DFT results

monoclinic RbLiTlI₃ (space group P2₁/m) | r²SCAN+rVV10 | Vzz(Rb): 1.63 ×10²¹ V/m² | electric field gradient asymmetry η at the rubidium nucleus: 0.34 | magnitude of e²qQ/h at the Rb site: 5.25 MHz | highest ν_NQR(Rb): 2.67 MHz | Vzz(Li): -0.034 ×10²¹ V/m² | electric field gradient asymmetry η at the lithium nucleus: 0.86
cubic Ca₃Ag₄Al₄ (space group I-43m) | DFT (r2SCAN) | Vzz(Ca): -2.58 ×10²¹ V/m² | electric field gradient asymmetry η at the calcium nucleus: 0.00 | magnitude of e²qQ/h at the Ca site: 2.55 MHz | highest ν_NQR(Ca): 0.546 MHz | Vzz(Ag): -8.12 ×10²¹ V/m² | electric field gradient asymmetry η at the silver nucleus: 0.00